rev-vdW-DF2 gives AsH₃/TiN(100), clean surface (molecular adsorbate, areal density 0.86 nm⁻²) (remark: the same calculation in r2SCAN+rVV10 missed its lab check; the program warned about an electronic state) an adsorption energy (negative if bound) of -0.49 eV. RPBE-D3//r²SCAN+rVV10 gives SiH4 adsorbed on hydroxylated monoclinic ZrO2(001), with 7.5 bridging OH per nm² (coverage 0.93 per nm², intact) (remark: not checked against measurements) an adsorption energy (negative if bound) of -0.33 eV. rev-vdW-DF2//r²SCAN+rVV10 predicts that H₂O adsorbed on AlN(10-10) with one OH on each top Al and one H on each top N (molecular adsorbate, areal density 1.08 nm⁻²) (remark: not checked against measurements; the surface is metastable, as it has a lower form) has an adsorption energy (negative if bound) of -0.54 eV. RPBE-D3//r²SCAN+rVV10 predicts that Ti(OiPr)4 adsorbed on 4H-SiC(0001), with one H on each top Si atom (molecular adsorbate, areal density 0.64 nm⁻²) (remark: not checked against measurements) has an adsorption energy (negative if bound) of -0.78 eV. rev-vdW-DF2//r²SCAN+rVV10 gives EtOH adsorbed on amorphous SiO2 with 4.1 F per nm² (molecular adsorbate, areal density 0.69 nm⁻²) (remark: not checked against measurements; one small patch, and a learned potential made the glass; the surface is metastable, as it has a lower form) an adsorption energy (negative if bound) of -0.45 eV. ωB97M-V//r²SCAN+rVV10 predicts that tBuNH2 adsorbed on fluorinated α-Al2O3(0001), with 15.3 bridging F per nm² (molecular adsorbate, areal density 0.73 nm⁻²) (remark: not checked against measurements) has an adsorption energy (negative if bound) of -0.41 eV. RPBE-D3//r²SCAN+rVV10 predicts that BuSH adsorbed on fluorinated monoclinic HfO2(-111), with 18.3 F per nm² (molecular adsorbate, areal density 0.76 nm⁻²) (remark: not checked against measurements; the surface is metastable, as it has a lower form; a bond of the surface opens) has an adsorption energy (negative if bound) of -0.72 eV. HSE06-D3//r²SCAN+rVV10 predicts that SiHCl₃ on the 2×1 reconstructed Si(100) surface terminated by one H per dimer atom (molecular adsorbate, areal density 0.85 nm⁻²) (remark: not checked against measurements) has an adsorption energy (negative if bound) of -0.46 eV. optB88-vdW//rev-vdW-DF2 gives CoH(PF3)4 adsorbed on Co(0001) (remark: the same calculation in rev-vdW-DF2 missed its lab check) an adsorption energy (negative if bound) of -0.78 eV and a formation energy (against Co(s), HF(g), PH3(g) and H2(g)) of -8.98 eV. rev-vdW-DF2//r²SCAN+rVV10 gives HF adsorbed on chlorinated rutile TiO₂(110) with 2.6 terminal and 2.6 bridging Cl per nm² (molecular adsorbate, areal density 0.87 nm⁻²) (remark: not checked against measurements; depends on the slab's thickness) an adsorption energy (negative if bound) of -0.79 eV. vdW-DF2 gives CO₂ on θ = 0.25 ML O (fcc hollows, 2×2) on Ir(111) (molecular adsorbate, areal density 0.98 nm⁻²) (remark: not checked against measurements) an adsorption energy (negative if bound) of -0.22 eV. rev-vdW-DF2 gives SiH₃(NiPr₂)/Cu(111), clean surface (molecular adsorbate, areal density 1.14 nm⁻²) (remark: the same calculation in r2SCAN+rVV10 missed its lab check; at best metastable, as a reacted form is lower in r2SCAN+rVV10) an adsorption energy (negative if bound) of -0.80 eV. r²SCAN+rVV10 predicts that RuCpEt(CO)2 adsorbed on bare Ru(0001) (molecular adsorbate, areal density 0.99 nm⁻²) (remark: this method missed its lab check; at best metastable, as a reacted form is lower in r2SCAN+rVV10) has an adsorption energy (negative if bound) of -3.24 eV. RPBE//rev-vdW-DF2 gives cyclopentadiene adsorbed on Hf/N-terminated HfN(100) (remark: the same calculation in rev-vdW-DF2 missed its lab check; the program warned about an electronic state) an adsorption energy (negative if bound) of -0.63 eV and a formation energy (against CH4(g) and H2(g)) of 5.87 eV. rev-vdW-DF2 gives CH3 adsorbed on Al-terminated RuAl(100) precovered with 5.6 CH3 per nm² (periodic surface cell of 1.07 square nanometres) (remark: this method missed its lab check on clean surfaces; the layer rearranges into a higher form than its reference, and a lower one may exist) an adsorption energy (negative if bound) of -1.96 eV and a change in adsorption energy from the clean surface (positive if weaker) of 0.39 eV. ωB97M-V//r²SCAN+rVV10 gives acetylacetone (enol) adsorbed on β-Si3N4(0001) with 6.0 OH and 6.0 NH per nm² (molecular adsorbate, areal density 0.67 nm⁻²) (remark: not checked against measurements; the surface is metastable, as it has a lower form) an adsorption energy (negative if bound) of -0.81 eV.